Simulation summary

rev-vdW-DF2//r2SCAN+rVV10 predicts that the reaction O-H* + LaCp3 → O-La(C5H5)2* + CpH (LaCp3 = tris(cyclopentadienyl)lanthanum) on amorphous SiO2 with 4.1 OH per nm² (1.45 nm² cell) (remark: r2SCAN+rVV10 missed its lab check on barriers; one patch of a glass that a learned potential made; the slab has a lower form) has a surface reaction barrier starting from the adsorbed state of 0.67 eV and an apparent activation energy relative to the separated reactants of -0.73 eV.